monoclinic Tl₂CuAsO₄ (P2₁) / r2SCAN / G-modulus: 10 GPa / modulus of elasticity in tension: 25 GPa
monoclinic K₂HgCdF₆(110) surface (P2₁/c) / r2SCAN+rVV10 / surface energy: 0.5 J/m2